Calculated properties

[r²SCAN+rVV10//rev-vdW-DF2] reaction Pt(CH3)2(CO)2(g) + 1/3 H2(g) → Pt(s) + 1/3 C2H4(g) + 2 CO(g) + 4/3 CH4(g) (remark: this method missed its lab check, putting depositions too far uphill): reaction energy (electronic) = 0.01 eV, Gibbs reaction energy at 200 °C, all gases at 1 bar each = -1.45 eV, Gibbs reaction energy at 300 °C, all gases at 1 bar each = -1.74 eV, Gibbs reaction energy at 400 °C, all gases at 1 bar each = -2.01 eV
[RPBE//rev-vdW-DF2] the reaction CoCp2(g) + 5 HCHO(g) → Co(s) + 5 C2H2(g) + 5 CO(g) + 5 H2(g) (remark: this method missed its lab check, putting depositions too far uphill): reaction energy (electronic) = 10.87 eV, Gibbs reaction energy at 200 °C, all gases at 1 bar each = 3.41 eV, Gibbs reaction energy at 300 °C, all gases at 1 bar each = 2.12 eV, Gibbs reaction energy at 400 °C, all gases at 1 bar each = 0.81 eV
[rev-vdW-DF2] balanced reaction W(CO)6(g) + 6 HCOOH(g) ⟶ W(s) + 6 H2(g) + 6 CO(g) + 6 CO2(g) (remark: this method missed its lab check, putting depositions too far uphill): reaction energy (electronic) = 5.06 eV, Gibbs reaction energy at 200 °C, all gases at 1 bar each = -2.99 eV, Gibbs reaction energy at 300 °C, all gases at 1 bar each = -4.36 eV, Gibbs reaction energy at 400 °C, all gases at 1 bar each = -5.73 eV
[r²SCAN+rVV10//rev-vdW-DF2] reaction Co(iPr-dad)2(g) + 2/3 Si3H8(g) → CoSi2(s) + 4 CH3CCH(g) + 4 HCN(g) + 26/3 H2(g), iPr-dad: 1,4-diisopropyl-1,4-diazabutadiene (remark: this method missed its lab check, putting depositions too far uphill): reaction energy (electronic) = 15.97 eV, Gibbs reaction energy at 200 °C, all gases at 1 bar each = 3.49 eV, Gibbs reaction energy at 300 °C, all gases at 1 bar each = 1.32 eV, Gibbs reaction energy at 400 °C, all gases at 1 bar each = -0.85 eV
[rev-vdW-DF2] reaction Ni(acac)2(g) + 2 BH3(g) → Ni(s) + 2 BH2OC(CH3)(CHC(CH3)(O))(g) + H2(g), acac: acetylacetonate (remark: this method missed its lab check, putting depositions too far uphill): reaction energy (electronic) = -4.04 eV, Gibbs reaction energy at 200 °C, all gases at 1 bar each = -3.88 eV, Gibbs reaction energy at 300 °C, all gases at 1 bar each = -3.85 eV, Gibbs reaction energy at 400 °C, all gases at 1 bar each = -3.83 eV
[optB88-vdW//rev-vdW-DF2] the reaction 3 HfI4(g) + 4 (CH3)2NNH2(g) → Hf3N4(s) + 4 CH3NCH2(g) + 12 HI(g) (remark: this method missed its lab check, putting depositions too far uphill): reaction energy (electronic) = 5.22 eV, Gibbs reaction energy at 200 °C, all gases at 1 bar each = -2.38 eV, Gibbs reaction energy at 300 °C, all gases at 1 bar each = -3.56 eV, Gibbs reaction energy at 400 °C, all gases at 1 bar each = -4.75 eV
[optB88-vdW//rev-vdW-DF2] reaction Ni(CH2CHCH2)Cp(g) + 2 Al(CH3)3(g) → NiAl(s) + 1/8 Al(CH3)2Cp(g) + 7/8 Al(CH2CHCH2)(CH3)2(g) + CpH(g) + 15/8 C2H4(g) + 7/4 H2(g) (remark: this method missed its lab check, putting depositions too far uphill): reaction energy (electronic) = 0.26 eV, Gibbs reaction energy at 200 °C, all gases at 1 bar each = -1.28 eV, Gibbs reaction energy at 300 °C, all gases at 1 bar each = -1.54 eV, Gibbs reaction energy at 400 °C, all gases at 1 bar each = -1.80 eV
[rev-vdW-DF2] reaction Co(iPr-amd)2(g) + 2 SiHCl3(g) → CoSi(s) + 2 CH3CH(CH3)NC(CH3)NC(CH3)CH3(g) + SiCl4(g) + H2(g) + 2 HCl(g), iPr-amd: N,N'-diisopropylacetamidinate (remark: this method missed its lab check, putting depositions too far uphill): reaction energy (electronic) = 0.81 eV, Gibbs reaction energy at 200 °C, all gases at 1 bar each = -1.70 eV, Gibbs reaction energy at 300 °C, all gases at 1 bar each = -2.14 eV, Gibbs reaction energy at 400 °C, all gases at 1 bar each = -2.59 eV